{"formula": "YNiSiN", "sg": "P4/nmm", "case": "(100) surface, 3.6 Å film", "xc": "mBEEF", "remark": "doubtful: it includes the strain energy of another functional's geometry", "surface energy γ [J m⁻²]": 1.51}
{"formula": "RhAsP", "sg": "P21/c", "case": "(110) surface, 8.0 Å film", "xc": "r2SCAN", "surface energy γ [J m⁻²]": 1.56}
{"formula": "BaSnNb2O8", "sg": "C2/m", "case": "(100) surface, 9.0 Å film", "xc": "vdW-DF3-opt2", "remark": "doubtful: it includes the strain energy of another functional's geometry", "surface energy γ [J m⁻²]": 1.61}
{"formula": "Ti2VIr3(110)", "sg": "P4/mmm", "case": "thickness t = 8.0 Å", "xc": "PET-OMAD-S (machine-learned potential)", "surface energy γ [J m⁻²]": 2.60}